Simulation summary

Task: estimate the PBEsol result for the band of the antisymmetric C-H stretch of CH3 bonded to N (mixed with the antisymmetric C-H stretch of CH3 bonded to Si; the higher in wavenumber of 2 such; 2 modes per cell) at the reacting site after the step O-H* + SiMe3(NMe2) → O-SiMe2(NMe2)* + CH4 on amorphous SiO2 with a surface OH density of 4.1 nm⁻² (simulation cell of 1.5 nm²) (remark: not checked against measurements; one small patch, and a learned potential made the glass; the product may have lower forms; rough, from few k-points).
Answer: infrared intensity per cell, sum of the two in-plane polarizations 17 km/mol

Task: estimate the transition-state theory on r²SCAN+rVV10 result for the reaction HfCl4 → HfCl4* (between the inhibitors) at a full inhibitor layer of (dimethylamino)trimethylsilane (bound by SiMe3(NMe2) → SiC5H14N* + ½ H2; 2.0 per nm²) on bare W(110) slab (in-plane cell area 1.48 nm², pressure of the gas 10 Pa) (remark: not checked against measurements; from a constrained structure, not a true saddle; the inhibitors move aside, over an unknown barrier; the top may be a constrained point on the way into the layer; with estimated vibrations).
Answer: Arrhenius parameter Ea for the rate constant from the adsorbed state at 250 °C 0.27 eV, log10 of the prefactor of the reaction from the adsorbed state in s⁻¹ at 250 °C 12.1, log k (base 10, k in s⁻¹) for the surface reaction from the adsorbed state at 250 °C 9.5, log10 of the rate constant of the reverse reaction in s⁻¹ at 250 °C -3.3 and log10 of the reaction probability per impingement at T = 250 °C -4.3

Q: What does rev-vdW-DF2//r²SCAN+rVV10 give for the reaction O-H* + MoO2Cl2 → O-MoO2Cl* + HCl at a full inhibitor layer of chlorotrimethylsilane (bound by SiMe3Cl + H* → SiC3H9* + HCl; 2.7 per nm²) on a-Al2O3 (7.2 OH/nm²) (supercell area of 1.11 nm²) (remark: not checked against measurements; one patch of a glass that a learned potential made; the slab has a lower form)?
A: The ΔE‡ relative to the separated reactants is 0.38 eV, the ΔE‡ (from the adsorbed state) is 0.83 eV, the ΔE_rxn (separated reactants → adsorbed products) is -0.18 eV and the E(separated products) − E(separated reactants) is -0.03 eV.

Q: What does r2SCAN give for an O atom (bonded to 2 In, 1 Ga and 1 Zn; 3.24 Å from the defect) at an O vacancy holding one H (charge -1; as H on metal; the missing O was bonded to 3 In and 1 Ga; nearest metals Ga at 2.0 Å, In at 2.3 Å, In at 2.3 Å, In at 2.8 Å and Zn at 3.5 Å) in amorphous indium gallium zinc oxide with an atomic ratio of In:Ga:Zn = 3:2:1 (remark: not checked against measurements; a learned potential made the glass; it may ionize in a larger cell; metals trap two of the electrons, and in HSE06 such forms are almost never as stable as charge +1; includes a lasting rearrangement of the glass; without the cell's charged background, about 0.2 eV higher per unit of positive charge; with the core hole its sign may differ)?
A: The initial-state O 1s core-level binding energy shift relative to the O average in the defect-free film is 0.00 eV and the initial-state ΔBE(O 1s) vs. the same atom without the defect is -0.16 eV.

Task: estimate the HISS result for the C-vacancy pair (CSi–VSi) in diamond cubic Si [Fd-3m] (total magnetic moment 1 μB for q = +1 and 0 μB for q = 0) (remark: the spin is unsure; may be a broken-symmetry spin state).
Answer: mass-weighted displacement ΔQ between charge states +1 and 0 3.93 amu^½ Å and maximum displacement of any atom between the q = +1 and q = 0 geometries 0.40 Å

Q: What does HSE06 on r²SCAN geometries give for an O atom (bonded to 3 Ga at 1.88 to 2.11 Å) in a-Ga2O3 (no defects, quench #3) (remark: such values missed their lab check; a learned potential made the glass)?
A: The C_Q(¹⁷O) is 3.17 MHz.

Q: What does r²SCAN-D4/SMD//B3LYP-D4 give for the formation of CH3Cl and Si(OH)4 from H2O and Si(OH)3(CH2Cl) in aqueous solution (1 mol dm⁻³ in pure water, undissociated forms, no explicit solvent) (remark: checked against only a few measurements)?
A: The reaction free energy at 25 °C is -115.6 kJ mol⁻¹.

Q: What does r2SCAN give for Mo at the (21-31) twin boundary in hcp Ru (substituting for Ru 1.6 Å from the boundary plane, one solute atom per 0.93 nm²) (remark: this method missed its lab check)?
A: The solute segregation energy, referenced to a substitutional site in bulk Ru (negative values favour segregation) is -0.14 eV.

Task: estimate the LAK on r²SCAN geometries result for an O atom (bonded to 2 In and 2 Zn at 1.98 to 2.27 Å) in amorphous InGaZnO4 (cooled at 270 K/ps) (defect-free, quenched sample 5) (remark: such values missed their lab check; a learned potential made the glass; the sign means little, as η is near 1).
Answer: C_Q(¹⁷O) -1.18 MHz

Task: estimate the r2SCAN result for cubic Cu [Fm-3m] (under [100] uniaxial tensile stress).
Answer: Young's modulus E in the linear elastic regime 83 GPa

Q: What does rev-vdW-DF2 give for the reaction MoBr2* → MoBr* + Br* on Mo(110) precovered with 23.2 B per nm² (1.12 nm² cell) (remark: this method missed its lab check on clean surfaces' barriers; no saddle, as the path falls straight to the products)?
A: The Ea along the proposed path (from the adsorbed reactant) is 0.00 eV and the energy of the highest point on the proposed reaction path with respect to the isolated adsorbed products is 0.41 eV.

Q: What does HSE06 on r²SCAN geometries give for an O atom (bonded to 2 In and 2 Zn; 2.62 Å from the defect) at an O vacancy holding one H (charge -1; as H on metal; the missing O was bonded to 2 Ga and 1 Zn; nearest metals Ga at 1.6 Å, Zn at 2.0 Å, In at 3.0 Å, Zn at 3.2 Å and Zn at 3.4 Å) in amorphous In-Ga-Zn oxide (In:Ga:Zn = 1:1:2) (remark: such values missed their lab check; a learned potential made the glass; it may ionize in a larger cell; metals trap two of the electrons, and in HSE06 such forms are almost never as stable as charge +1; includes a lasting rearrangement of the glass)?
A: The C_Q(¹⁷O) is -2.65 MHz.

Task: estimate the r²SCAN+rVV10 result for polar orthorhombic ZrO2 (space group Pca2_1) with 12.5% of the cations replaced by Gd and 6.25% of the anions replaced by F (cell and ions relaxed to zero stress, single Zr28Gd4O60F4 SQS cell).
Answer: Z*(Gd), mean 4.05 e, Z*(Zr), mean 5.31 e, Z*(O), mean -2.64 e and Z*(F), mean -1.55 e

Q: What does r²SCAN with HSE06 band edges give for Ta on the Al site (TaAl) in CuAu-ordered Ga0.5Al0.5As (alloy with ordered site occupancies)?
A: The ZPL position for electron capture by a center of charge +1 is 1.01 eV, the Franck–Condon shift for electron capture at charge +1 is 0.10 eV and the FWHM at room temperature of the luminescence from electron capture by a centre of charge +1 is 0.17 eV.

Task: estimate the r²SCAN + a Boltzmann size-effect model result for Al3Ni [Pnma] ((110) top surface, current along [001], single crystal with fully diffuse surfaces) (remark: not checked against measurements; its bulk resistivity comes from a calculation that missed its lab check).
Answer: thin-film resistivity at 295 K and 5 nm thickness 29.4 μΩ cm, thin-film resistivity at 295 K and 10 nm thickness 22.4 μΩ cm and thin-film resistivity at 295 K and 20 nm thickness 18.6 μΩ cm

Task: estimate the r2SCAN result for the Σ99 (771)[1-10] STGB in FCC aluminum.
Answer: r_void,max (void center to nearest nucleus) 2.23 Å